DFT results

* Mg2 Na1 Pd2 Pt1 (P4/mmm), compare: mixture: RPBE volume in RPBE 17.73 Å³ per atom, formation energy in RPBE -0.553 eV per atom
* CsMo4S8 (P-1): r2SCAN+rVV10 net moment 0.00 μB per atom